Formula, Symmetry, Method, States at the Fermi level [per eV per atom]
Fe5Ga2Si, I4/mmm, DFT (r2SCAN), 0.54
MgTaB4, Immm, DFT (r2SCAN), 0.17
Sr2PdAu, P21/m, DFT (r2SCAN), 0.39
CaEu2IrO6, P21/c, DFT (r2SCAN), 0.70
LaPdIn, P-62m, DFT (r2SCAN), 0.91
LiSmSn, P63mc, DFT (r2SCAN), 0.17
Co, Fm-3m, DFT (r2SCAN), 0.62
MnV3S8, P63mc, DFT (r2SCAN), 0.12
MnPt5, P4/mmm, DFT (r2SCAN), 1.13
K2PdVS4, Fddd, r²SCAN+rVV10, 0.54
Ti4Co3, R-3, DFT (r2SCAN), 0.72
Ag6Zn6In, P6/mmm, DFT (r2SCAN), 0.23
CaLaPd2Zn2, P-3m1, DFT (r2SCAN), 0.74
quadruple perovskite SrCu3Fe4O12, Im-3, r²SCAN+U, 0.21
La2ON, P-3m1, DFT (r2SCAN), 0.44
Y4RuCd, F-43m, DFT (r2SCAN), 0.85
Cu3OF5, P1, DFT (r2SCAN), 0.096
Mn4Co3Rh, I4/mmm, DFT (r2SCAN), 0.66
Ca4Rh9Ga5, R-3m, DFT (r2SCAN), 0.54
Pd2RhSe4, P-1, DFT (r2SCAN), 0.50
CaLaNi2Ge4, Amm2, DFT (r2SCAN), 0.40
HfSnAs2, P-6m2, DFT (r2SCAN), 0.17
NiPd4AlAs, P4/mmm, DFT (r2SCAN), 0.17
Sr2Au2Ga3, C2/m, DFT (r2SCAN), 0.32
Ca2PtP2, C2/m, DFT (r2SCAN), 0.27
Y3HfSb5, P63/mcm, r²SCAN+rVV10, 0.38
CaRhB, P4/nmm, r²SCAN+rVV10, 0.17
CrPt9Ga2, P4/mmm, DFT (r2SCAN), 0.97
Hf4CuInN2, P-6m2, DFT (r2SCAN), 0.40
YPd6Ga4, P-6m2, DFT (r2SCAN), 0.50
Mn2CoIr, I-4m2, DFT (r2SCAN), 0.65
Cu2TiGa, Fm-3m, DFT (r2SCAN), 0.39